Within RPBE, Hf2Ta2Al3 (P6/mmm) (remark: −0.77 eV and −1.05 eV on other faces) is found to have an energy of hydrogen adsorption with the revised Perdew–Burke–Ernzerhof (RPBE) functional of -0.98 eV.

Within DFT-r2SCAN, the (110) surface of Zn2TiO4 (Imma) is found to have a VBM depth below vacuum of 6.2 eV.

A neutral Te monovacancy (VTe) in cubic K3BiTe3 (P213) was studied in DFT-r2SCAN, where its change in total cell magnetization due to one vacancy equals 0.00 Bohr magnetons.

Within r²SCAN+rVV10, orthorhombic CuGeON (Pmc21) is found to have a density of 5.33 g/cc, a formation energy ΔEcp relative to the most competing phases of 125 meV/atom and a cohesive energy of the solid of 4.62 eV/atom.

Within DFT-r2SCAN, YAs15O24 (Pm) (remark: or more) is found to have a heaviest principal electron mass of 50 m_e and a maximum eigenvalue of the hole effective-mass tensor of 50 m_e.

Within DFT-r2SCAN, a (110)-oriented tetragonal Fe15GaGe4 surface (P4/mmm) is found to have a surface energy γ of 2.1 J m-2.

stannite CZGS was studied in r²SCANh, where its average volume per atom equals 19 Å³/atom.

The (100) surface of Co3InN (Pm-3m) was studied in DFT-r2SCAN (remark: on the CoIn side of (100), N next to Co and In, H to Co), where its Ea(NH3* dissociation, r2SCAN) equals 1.35 eV, its r²SCAN barrier height Eb for dissociative chemisorption of gaseous NH3 equals 0.64 eV and its energy of the NH3 dissociation transition state with the r2SCAN functional equals 0.637 eV.

triclinic Bi23AlGe2O40 (P1) was studied in r²SCANh, where its calculated direct band gap equals 3.71 eV, its calculated SOC-corrected band gap equals 3.40 eV, its density equals 8.83 g/cc and its formation energy ΔEcp relative to the most competing phases equals 19 meV/atom.

Within DFT-r2SCAN, ZrRhZn (Cmcm) is found to have a modulus of rigidity of 61 GPa and a Young's modulus of 163 GPa.

Within DFT-r2SCAN, cubic Zr4BN3 (Pm-3m) (species: O2) is found to have an energy release (−ΔE) on reactive uptake of O2 of 10.94 eV per molecule and an O2 uptake by weight in the first reaction step of 1.9 %.

hexagonal SmMgIn (P-62m) was studied in DFT-r2SCAN (remark: 4f levels left out), where its calculated band gap equals 0.0 eV.